Computed values

amorphous In-Ga-Zn oxide (In:Ga:Zn = 2:1:1), In atom (bonded to 6 O at 2.09 to 2.26 Å), defect-free, quenched sample 3
functional: r2SCAN
remark: such values missed their lab check, which had only other elements; a learned potential made the glass
¹¹⁵In NQCC (C_Q): 143 MHz
EFG tensor asymmetry: 0.27

TaN(001)/m-HfO$_2$(001)/TaN(001) stack, Ta atom (bonded to 1 O at 2.21 Å, 5 N at 2.22 to 2.32 Å and 1 Ta at 2.78 Å; in the electrode's outer plane) in a stack
functional: r2SCAN
remark: one small model of the interface; the stack has a lower, rebuilt form
ground-state net Bader charge on the tantalum atom: 1.88 e